Rb3Tl3CrCl8 [C2/m] was studied in r²SCAN+U+rVV10, where its hole mass (at 4° from a) equals 11 m_e and its hole mass (along b) equals 30 m_e.
CdAgNaS2 [No. 156] was studied in r2SCAN, where its electron density of states mass equals 0.17 m_e, its effective density of conduction states at 300 K equals 1.8e+18 per cm³, its distance to the next conduction band equals 1.57 eV, its hole mass equals 0.67 m_e, its hole density of states mass equals 2.2 m_e and its effective density of valence states at 300 K equals 8.3e+19 per cm³.